When rhombohedral Ga2In2Se3Te (R3m, no. 160) is calculated with rVV10 (remark: without LO-TO splitting), the top zone-centre optical mode is 267 1/cm.

When Li2BeSiSe4 (I-4) is calculated with r²SCAN (remark: without LO-TO splitting), the top zone-centre optical mode is 480 1/cm.

We ran PBEsol on trigonal Ga4N3Sb (P3m1, no. 156) (remark: without LO-TO splitting) and found that its top zone-centre optical mode is 683 1/cm.

We ran HSE06 on In3GaP3As (Pm) (-0.75% biaxial strain in the (001) plane) (remark: without LO-TO splitting) and found that its top zone-centre optical mode is 355 1/cm.